First-principles data

free-OH-terminated a-SiO₂, reconstructed, then dosed with HCl at 2.8 nm⁻², recoil ejection of H2O from the surface, H₂O given 1.018 eV along the outward surface normal as one unit, without covalent bonds to the substrate, O 0.83 Å beneath the top atom, 1.45 nm² cell, T = 0 K, one MD run; r²SCAN molecular dynamics (remark: may be off, as the trajectory didn't conserve energy well; a learned potential made the glass); outward normal displacement Δz of H₂O at 133.3 fs 3.52 angstrom; outward normal displacement Δz of H₂O at 158.8 fs 4.01 angstrom